- CuAgB2F10 (space group P4): HSEsol theoretical band gap 0.00 eV
- TiNbCo4Ag2 (space group P-4m2), Ta substituting for Nb, 1 in 4: PBEsol+DMFT largest lasting moment of a d shell in the paramagnet 0.333 μB, largest instantaneous moment of a d shell 1.767 μB
- ordered Mg₀.₄Cd₀.₆S (space group R3m), neutral Mg vacancy (site 1 of 2), relative to the pure elements, supercell of 30 atoms: PBEsol formation energy 5.95 eV
- Cd₂Zn₃MgS₄Se₂ (space group P1): r2SCAN formation energy -0.99 eV/atom
- Pt₂SnHfS₈ (space group Cm), Bi dopant on a Sn site, sublattice concentration 1/4: r²SCAN+rVV10 net spin moment of the cell 1 μB, largest spin moment on one atom 0.138 μB
- InZn₂AgTe₄ (space group I4̄2m), Pb dopant on an In site, sublattice concentration 1/4: r²SCAN+rVV10 (remark: doubtful: it includes the strain energy of another functional's geometry) substitution energy 1.17 eV
- 1T-VS2 (space group P-3m1): LDA density of states within about 0.4 eV of the Fermi level 0.676 states/eV per atom, spin polarisation near the Fermi level 1.29 %, largest spin moment on one atom 0.163 μB
- CsC₂N₅ (space group C2/c), Al dopant on a C site (2-fold site), sublattice concentration 1/8: r2SCAN theoretical widest gap near the Fermi level 1.269 eV, theoretical gap between filled and empty levels 1.269 eV